Simulation summary

crystal	symmetry	system	functional	remark	ΔE$_{sub}$ [eV]
SnS$_{2}$	R-3m, No. 166	vanadium substituting for tin (site 2 of 2), 1 in every 12 substituted	optB88-vdW	doubtful: it includes the strain energy of another functional's geometry	-1.1
4Hb-TaS$_{2}$	-	rhodium substituting for tantalum (RhTa) (site 1 of 2), 1 in every 12 substituted	r²SCAN+D3(BJ)	-	1.9
cubic Y$_{2}$O$_{3}$	-	sodium substituting for yttrium (NaY) (site 1 of 2), 1 in every 16 substituted	DFT (LDA)	doubtful: it includes the strain energy of another functional's geometry	9.5
V$_{3}$TiO$_{8}$	P1, No. 1	tantalum substituting for vanadium ($\mathrm{Ta_{V}}$) (site 1 of 3), 1 in every 9 substituted	r²SCAN-L	doubtful: it includes the strain energy of another functional's geometry	-1.7